Calculated properties

crystal  symmetry  case  expt.  method  remark  result
trigonal AlGeP  P3m1, #156  -  -  r2SCAN meta-GGA  -  energy of the cheapest swap of two unlike atoms 1.22 eV
orthorhombic Rh$_2$TlO$_4$(102) surface  Pnma, #62  -  -  r2SCAN meta-GGA  perhaps lowered by a distortion  surface energy 0.90 J/m²
monoclinic HgAg$_2$GeTe$_3$S  Cm, #8  -  -  r²SCAN+rVV10  -  volume 29.0 Å³ per atom
Zn2V3O8  P4332  -  -  r²SCAN+U+rVV10  -  volume 10.9 Å³ per atom
tetragonal ordered Ge$_{0.75}$Si$_{0.25}$O$_2$  P$\bar{4}$2$_1$m, #113  -  -  r2SCAN meta-GGA  -  shear modulus 165 GPa; Young's modulus 409 GPa
orthorhombic ZrBS(010) surface  Cmcm, #63  -  -  r²SCAN+rVV10  -  work function 3.91 eV
cubic Ir$_2$Mg$_2$Lu$_3$Dy$_5$  F$\bar{4}$3m, #216  -  -  r2SCAN meta-GGA  4f levels left out  theoretical band gap 0.00 eV
hexagonal tantalum disulfide  P6$_3$mc, #186  -  -  optB86b-vdW  -  magnetic moment 0.00 μB per atom
triclinic NbMgO$_3$  P$\bar{1}$, #2  -  -  r²SCANh  -  theoretical least direct gap 1.71 eV; theoretical band gap with spin-orbit coupling 1.55 eV; density 4.99 g/cm³; energy above competing phases 47 meV/atom
tetragonal W$_4$LaB$_4$(110) surface  P4$_2$/n, #86  -  -  r2SCAN meta-GGA  -  surface energy 1.88 J/m²
triclinic Rb$_2$Si$_4$O$_9$  P$\bar{1}$, #2  -  Rb2Si4O9 (phase not stated): formation enthalpy -1030 kcal/mol (298 K)  MS2  -  formation energy -2.68 eV per atom
delta-Al$_3$Ni$_2$(01$\bar{1}$1) surface  -  spin-restricted  -  r2SCAN meta-GGA  -  work function 4.42 eV